## AgBi (Fm-3m)
PBE results
density of states within about 0.2 eV of the Fermi level: 0.485 states/eV per atom
mean Fermi velocity: 11.62 10⁵ m/s

## MnP-type FeAs
SCAN results
remark: doubtful
density of states within about 0.2 eV of the Fermi level: 0.075 states/eV per atom

## ordered Ta0.2Nb0.8N (C2/m)
revPBE results
density of states within about 0.2 eV of the Fermi level: 0.406 states/eV per atom

## LiMoSO (R3m), at p = 10 GPa
PBEsol results
density of states within about 0.2 eV of the Fermi level: 0.370 states/eV per atom
mean Fermi velocity: 4.698 10⁵ m/s

## Nb2WMo2 (I4/mmm), uniaxial strain ε = -4.5% along [100]
PBEsol results
density of states within about 0.2 eV of the Fermi level: 0.543 states/eV per atom

## La2PtAlGe2 (Imm2), in the unit cell of La2PtAlSi2
PBE results
density of states within about 0.2 eV of the Fermi level: 0.628 states/eV per atom

## TiW (Cmmm), +3% axial strain along [010] at fixed cross-section
PBEsol results
density of states within about 0.2 eV of the Fermi level: 1.351 states/eV per atom
mean Fermi velocity: 4.069 10⁵ m/s
energy relative to the unstrained cell: 13.82 meV/atom
uniaxial stress, positive in tension: 9.211 GPa

## SnPbGe2 (Pmm2), -2.4% biaxial strain in the (100) plane
r2SCAN results
density of states within about 0.2 eV of the Fermi level: 0.132 states/eV per atom
mean in-plane stress, positive in tension: -2.136 GPa